{"formula": "monoclinic ZrO2", "sg": "P21/c", "case": "Al on Zr's site next to Ta on Zr's site, charge +1, spin 1/2, about C1 symmetry, nucleus: Zr with 7 O at 2.04 to 2.36 Å, 2.36 Å from the atom with the most spin", "xc": "PBEsol on HSE06 geometries", "remark": "a lower, rearranged state exists; the isotropic part is numerically unsure by about 3 MHz; the isotropic part lacks core polarization", "isotropic ⁹¹Zr hyperfine coupling a [MHz]": 6.61}
{"formula": "HZO (HfZrO4)", "sg": "No. 7", "case": "yttrium–carbon defect pair (YZr–CO), polar orthorhombic phase, Hf and Zr in alternate (001) planes, charge 0, spin 1/2, on the O site with 2 Hf and 1 Zr at a mean 2.11 Å, about C1 symmetry, nucleus: Zr with 7 O at 2.00 to 2.27 Å and 1 C at 2.73 Å, 2.73 Å from the atom with the most spin", "xc": "HSE06", "remark": "this charge is never the stable one; the isotropic part is numerically unsure by about 3 MHz; the isotropic part lacks core polarization", "isotropic ⁹¹Zr hyperfine coupling a [MHz]": 5.21}